formula  case  theory  shortest C-Ru distance (adsorbate C, surface Ru) [Å]  shortest H-Ru distance (adsorbate H, surface Ru) [Å]  shortest O-Ru distance (adsorbate O, surface Ru) [Å]  longest C-H bond length in the adsorbate [Å]  d_C–O of the adsorbed species [Å]  d_O–H of the adsorbed species [Å]
CH2OH on the (0001) face of ruthenium precovered by 1,3-cyclohexadiene at 1.9 per nm²  1.59 nm² cell, chd: 1,3-cyclohexadiene  rev-vdW-DF2  2.14  2.00  2.31  1.15  1.48  0.99